## RbCrSe2 (space group R-3m), spins 90° spiral
LDA results
largest spin moment on one atom: 2.852 μB
energy relative to the parallel start: 60.75 meV per Cr atom

## NiFe2Se4 (space group C2/m), -2.25% biaxial strain in the (001) plane
HSE06 results
largest spin moment on one atom: 3.231 μB

## CaCoS2O8 (space group C2/m), spins parallel
PBEsol+SOC results
largest spin moment on one atom: 2.604 μB
largest orbital moment on one atom, in size: 0.123 μB

## rhombohedral MgVN2 (space group R-3m), spins alternating (10-11) planes
HISS results
largest spin moment on one atom: 0.850 μB

## trigonal HfZrVS6 (space group P312)
sX-LDA results
largest spin moment on one atom: 1.977 μB

## trigonal Rb2LiCrH6 (space group P-3m1)
WC results
largest spin moment on one atom: 2.659 μB
magnetocrystalline anisotropy (positive for an easy axis): -0.007 meV/atom
magnetocrystalline anisotropy per volume (positive for an easy axis): -0.075 MJ/m³
orbital moment of the most magnetic element: -0.025 μB

## monoclinic MnSn2O2Cl2 (space group C2/m), spins parallel
B3LYP results
largest spin moment on one atom: 4.511 μB

## rhombohedral Ba3Cr2O8 (space group R-3m), +2.25% biaxial strain in the (10-10) plane
r2SCAN results
remark: doubtful: the cells may differ in a second way, such as a distortion that only some of them made, so their differences needn't come from the stated change
largest spin moment on one atom: 0.752 μB
energy relative to the unstrained cell: -0.056 meV/atom

## cubic HfCrRuAl (space group F-43m), +0.8% biaxial strain in the (111) plane
HSE06 results
largest spin moment on one atom: 3.405 μB

## Ca2CoOsO6 (space group I4/m)
HSE06 results
remark: doubtful
largest spin moment on one atom: 1.976 μB

## KRuO3 (space group P21/c), +1% biaxial strain in the (001) plane, other dimensions held
PBEsol results
remark: doubtful: two programs disagree under PBEsol
largest spin moment on one atom: 0.457 μB
energy relative to the unstrained cell: 2.577 meV/atom

## tetragonal Na2BaIrO4 (space group I-4m2)
PBEsol results
largest spin moment on one atom: 1.522 μB